rev-vdW-DF2 run on clean Si(001)-(2×1) surface, band of the rock of SiH3 bonded to C (mixed with the motion of the slab's own bonds; skeletal bend at C bonded to four Si; the lower in wavenumber of 2 such; one mode per cell) at the reacting site after the step SiH4(g) → SiH3* + H* (at the two atoms of one dimer (bare Si and bare C)), A_cell = 2.4 nm² (remark: the product may have lower forms) finished: harmonic frequency = 515 cm⁻¹
r2SCAN+rVV10 run on α-cristobalite SiO2(101) with 4.9 single silanols per nm², band of the bend of OH bonded to Si (the 2nd highest in wavenumber of 3 such; one mode per cell) at the reacting site after the step Mo(CO)6 → Mo(CO)5* + CO, 1.6 nm² cell (remark: such values missed their lab check in r2SCAN+rVV10; the product may have lower forms) finished: harmonic frequency = 877 cm⁻¹, harmonic wavenumber after deuteration (H → D) = 647 cm⁻¹